DFT results

crystal	symmetry	theory	remark	formation energy from the elements [eV/atom]
WSeTe	P-6m2	PET-OMat-S (machine-learned potential)	doubtful: it includes the strain energy of another functional's geometry	-0.27